Computed values

* 3C-SiC (F-43m), Au on C's site, charge +3, no free-carrier scattering, 1e20 defects/cm³: HSE06 (partly with r2SCAN force constants) + T-matrix and Boltzmann transport (remark: the same calculation in r2SCAN missed its lab check on dopants that give free carriers; the defect's scattering is probably a little low; from a small supercell, whose images affect the defect strongly) lattice thermal conductivity at 300 K (with only the defect's force-constant change) 263 W/(m K)